With r2SCAN+rVV10, we obtain for the (110) ordered GeTe<sub>0.25</sub>Se<sub>0.75</sub> surface (space group Pmn2<sub>1</sub>, orthorhombic) (outermost layer half a plane of Te, subsurface Ge, from the bulk band edges) an ionization potential of 4.72 eV.
Calculations on the (100) facet of cesium silver fluoride (CsAgF<sub>3</sub>) (space group I4/mcm, tetragonal) (outermost layer F, subsurface CsAgF, from the bulk band edges) with r2SCAN meta-GGA yield an ionization potential of 6.53 eV.
With r2SCAN meta-GGA, we obtain for the (11-20) facet of calcium zirconium tin oxide (Ca<sub>2</sub>ZrSnO<sub>6</sub>) (space group R3, rhombohedral) (outermost layer O, subsurface O and O, from the bulk band edges) an ionization potential of 6.76 eV.
With r2SCAN+rVV10, we obtain for the (001) ordered Sb<sub>2</sub>Se<sub>1.5</sub>S<sub>1.5</sub> surface (space group Pmc2<sub>1</sub>, orthorhombic) (outermost layer S, subsurface Sb, from the bulk band edges) an ionization potential of 5.61 eV.
Calculations on a (010)-oriented double perovskite WMnCa<sub>2</sub>O<sub>6</sub> surface (top layer O, then O, from the bulk band edges) with HSE06 hybrid DFT yield an ionization potential of 6.10 eV.
Calculations on the (010) X1-La<sub>2</sub>SiO<sub>5</sub> surface (outermost layer O, subsurface La, from the bulk band edges) with r2SCAN meta-GGA yield an ionization potential of 6.16 eV.
With r2SCAN+rVV10, we obtain for the (101) surface of Ba3In2P4 (space group C2/c) (ending in In over P, from the bulk band edges) an ionization potential of 3.64 eV.
With HSE06 hybrid DFT, we obtain for the (10-110) facet of thallium terbium sulfide (TlTbS<sub>2</sub>) (space group R-3m, rhombohedral) (outermost layer S, subsurface TlTb, from the bulk band edges) (remark: 4f levels left out) an ionization potential of 4.92 eV.
With HSE06 hybrid DFT, we obtain for the (010) orthorhombic PbZrO<sub>3</sub> surface (outermost layer half a plane of O, subsurface O, from the bulk band edges) an ionization potential of 6.27 eV.
With r2SCAN meta-GGA, we obtain for the (001) facet of barium magnesium phosphide (BaMg<sub>2</sub>P<sub>2</sub>) (space group I4/mmm, tetragonal) (outermost layer half a plane of Ba, subsurface P, from the bulk band edges) an ionization potential of 1.88 eV.
Calculations on the (100) facet of barium yttrium copper sulfide (BaYCuS<sub>3</sub>) (space group Cmcm, orthorhombic) (outermost layer BaYCuS<sub>3</sub>, subsurface BaYCuS<sub>3</sub>, from the bulk band edges) with r2SCAN meta-GGA yield an ionization potential of 4.13 eV.
With r2SCAN meta-GGA, we obtain for the (101) TlZnPO<sub>4</sub> surface (space group P2<sub>1</sub>, monoclinic) (outermost layer O, subsurface Tl<sub>2</sub>O, from the bulk band edges) an ionization potential of 6.45 eV.
Calculations on the (010) Cu<sub>2</sub>CdSnSe<sub>2</sub>S<sub>2</sub> surface (space group Fmm2, orthorhombic) (outermost layer CdSnSe<sub>2</sub>, subsurface S, from the bulk band edges) with HSE06 hybrid DFT yield an ionization potential of 5.64 eV.
With r2SCAN+rVV10, we obtain for the (001) chalcopyrite CuGaTe<sub>2</sub> surface (space group I-42d, tetragonal) (outermost layer half a plane of Te, subsurface CuGa, from the bulk band edges) an ionization potential of 4.46 eV.
Calculations on the (01-12) surface of BaNi3V2O8(OH)2 (space group R-3m) (ending in H over half a plane of Ni and O, from the bulk band edges) with HSE06 hybrid DFT yield an ionization potential of 6.14 eV.
Calculations on the (010) facet of barium cobalt fluoride (BaCoF<sub>4</sub>) (space group Cc, monoclinic) (outermost layer F, subsurface F and Ba, from the bulk band edges) with HSE06 hybrid DFT yield an ionization potential of 6.94 eV.